Computed values

Calculations on Fm-3m silver(110) deposited on Pnma antimony selenide (100) with r²SCAN+rVV10 with HSE06 band edges (remark: this method failed a lab check: a barrier's change between two metals on one substrate) yield an n-type barrier height of 0.22 eV and a p-type barrier height of 1.12 eV.